First-principles data

DFT (LDA) run on Cu4CoO5 (P3m1) (remark: doubtful: it includes the strain energy of another functional's geometry) finished: ΔHf = -0.73 eV per atom
MACE-MPA-0 (machine-learned potential) run on HgSiCS (P3m1) (remark: doubtful: it relaxed to a cell whose proportions differ from the given one's by over 8%) finished: ΔHf = 0.26 eV per atom
DFT (LDA) run on NbTa2P3 (Ima2) finished: ΔHf = -0.43 eV per atom
rev-vdW-DF2 run on Te3O5Se4 (Amm2) finished: ΔHf = -0.29 eV per atom
DFT-PBEsol run on Co3NiSi8 (Pmmm) finished: ΔHf = -0.58 eV per atom
DFT-PBE run on ScRb3I6 (Fm-3m) finished: ΔHf = -1.49 eV per atom
DFT (LDA) run on AlCu2Ag (F-43m) finished: ΔHf = -0.10 eV per atom
PET-OMat-S+D3(BJ) (machine-learned potential) run on ReCaH9 (P63/mmc) finished: ΔHf = -0.28 eV per atom